Simulation summary

When melilite-type Be₂GeO₇Y₂ is calculated with GW (G0W0@r²SCAN), the calculated direct band gap is 7.38 eV, the Z_VBM is 0.79, the quasiparticle residue at the bottom of the conduction band is 0.85, the calculated band-gap energy (incl. SOC) is 7.36 eV and the calculated spin-orbit-corrected direct band-gap energy is 7.36 eV.
When BFe₂Ta in No. 63 is calculated with DFT-r2SCAN, the average Bader volume of Ta is 13.0 Å3, the average Bader volume of Fe is 11.1 Å3 and the average Bader volume of B is 9.1 Å3.
When Au₂Rb₃Sb₂Tl in No. 6 is calculated with r²SCAN+rVV10, the Rb 4p electron count per atom (filled states) is 6.0, the mean energy of the filled rubidium 4p states measured from the valence band edge is -12.48 eV, the Au 5d electron count per atom (filled states) is 9.7, the mean energy of the filled gold 5d states measured from the valence band edge is -4.27 eV, the Tl 6s electron count per atom (filled states) is 1.9 and the mean energy of the filled thallium 6s states measured from the valence band edge is -6.06 eV.
We ran r²SCAN+rVV10 on Br₆DyGd in No. 5 (remark: 4f levels left out) and found that its energy above the convex hull is 16 meV/atom, its density is 4.77 g/cc and its total magnetization excluding the 4f moments of dysprosium is 7 μB per formula unit.
We ran DFT-r2SCAN on Co₂CrIr in No. 63 and found that its average Bader volume of Cr is 9.5 Å3, its average Bader volume of Co is 10.8 Å3 and its average Bader volume of Ir is 17.6 Å3.
When IrNiRuTa in No. 47 is calculated with DFT-r2SCAN, the C44 is 195 GPa, the C55 is 204 GPa and the C66 is 203 GPa.
When Cr₂HfO₉Sr₃ in No. 5 is calculated with r²SCAN+U, the C44 is 116 GPa, the C55 is 111 GPa, the C66 is 111 GPa, the C15 is 6.6 GPa, the C25 is -0.4 GPa and the C35 is 2.1 GPa.
We ran r²SCAN+rVV10 on C6H4CoN4O2 in P212121 and found that its maximum sphere-projected spin moment is 2.44 μ_B, its average spin splitting within 1 eV below the valence band maximum is 0.002 eV, its mean spin splitting ⟨ΔE_s⟩ of the empty bands (lowest 1 eV) is 0.005 eV and its altermagnetic stabilisation energy, min E_other − min E_AM is 0.3 meV per magnetic atom.
We ran DFT-r2SCAN on YCuSe2 in P-421m and found that its formation enthalpy is -1.38 eV per atom.
We ran DFT-r2SCAN on La₂Ni₄PtSb₃ in No. 115 and found that its interband ε_2 at 0.5 eV is 44, its interband ε_2 at 0.75 eV is 27, its interband ε_2 at 1 eV is 29, its interband ε_2 at 1.25 eV is 27, its interband ε_2 at 1.5 eV is 20 and its interband ε_2 at 2 eV is 14.
When Br₂Cl₂Na₂V in No. 65 is calculated with r²SCAN+U+rVV10, the atomic volume is 24.6 A^3/atom.
We ran DFT-HSE06 on GdCmV₂O₈ in No. 119 and found that its calculated direct band gap is 4.12 eV and its calculated band-gap energy (incl. SOC) is 3.37 eV.
When CaFe4As3 in Pnma is calculated with DFT-r2SCAN, the N(E_F) is 0.49 per eV per atom.
We ran DFT-r2SCAN on YHf in P-6m2 and found that its resistivity–mean free path product along the worst axis is 14.1 ×10⁻¹⁶ Ω m².
We ran r²SCAN shifted to the HSE06 gap on Cs₃La₃O₈Pu in No. 166 and found that its photon energy hν at the 1 per micron onset of direct absorption is 3.31 eV, its calculated offset of the absorption onset above the band gap is 0.23 eV, its photon energy hν at the 10 per micron onset of direct absorption is 5.70 eV, its optical absorption coefficient for vertical transitions at a wavelength of 589 nm is 0.00 per μm and its photovoltaic efficiency limit of a 0.5 μm film from direct optical transitions is 1.3 %.
We ran r²SCAN+rVV10 shifted to the HSE06 gap on BrIS₂Sc₂ in No. 25 and found that its refractive index n_a at 589 nm is 2.60, its real part of the refractive index for E ∥ b at 589 nm is 2.54 and its index of refraction for c-polarized light (589 nm) is 2.40.
We ran r²SCAN+rVV10 on Br₄EuFr₂ in No. 139 and found that its energy above the convex hull is 28 meV/atom, its density is 4.90 g/cc and its DFT+SOC formation energy is -2.118 eV per atom.
We ran r²SCAN+rVV10 on CsTlRhCl6 in P312 and found that its hole eff. mass (ab plane) is 46 m0.
When Al₃Ni₂Ru in No. 123 is calculated with DFT-r2SCAN (remark: metallic, and in good metals electrons carry most of the heat), the electronic thermal conductivity LσT at 300 K (Wiedemann–Franz) is 81 W/m-K, the bulk modulus divided by modulus of rigidity is 1.74, the v_l is 7.02 km s⁻¹, the transverse sound velocity is 4.00 km s⁻¹, the v_m is 4.45 km s⁻¹, the Debye temperature (Θ_D) is 573 K and the minimal lattice thermal conductivity (k_min) is 1.6 W/m-K.
When RbY(SeO3)Cl2 in P-1 is calculated with DFT-r2SCAN, the V_zz(Se) is -35.7 ×10²¹ V/m² and the Se-site field-gradient asymmetry parameter is 0.14.
When AgMg₃Sn₄Sr₂ in No. 115 is calculated with DFT-r2SCAN, the free-carrier plasma energy without interband screening is 4.00 eV, the lowest of the three principal unscreened plasma energies is 1.49 eV, the energy of the lowest plasmon mode is 11.66 eV, the solar absorptance at zero transmittance is 43 %, the luminous transmittance of a 10 nm thick film is 26 % and the width of the hyperbolic region is 0.82 eV.
We ran DFT-r2SCAN on Sc5NiPt4 in P4/mmm and found that its Sc-3d N(E_F) per eV per Sc atom is 0.51, its Ni-3d N(E_F) per eV per Ni atom is 0.53 and its Pt-5d N(E_F) per eV per Pt atom is 0.23.
We ran DFT-r2SCAN on Ag₃SrZn in No. 194 and found that its interband ε_2 at 3 eV is 4.5 and its interband ε_2 at 5 eV is 3.4.
We ran DFT-r2SCAN on Ba2Pd3In4Sn in P-4m2 and found that its real part of the dielectric function at 633 nm is -11 and its ε_2 at 633 nm is 14.